crystal, space group, method, conduction-band density-of-states effective mass [mₑ], effective density of states in the conduction band at 300 K [cm^-3], E_CB2 − E_CB1 [eV], effective mass of holes [mₑ], hole DOS effective mass [mₑ], effective density of states for holes at T = 300 K [cm^-3]
La5AgS8, I-4, DFT (r2SCAN), 0.93, 2.2e+19, 0.25, 1.3, 3.1, 1.4e+20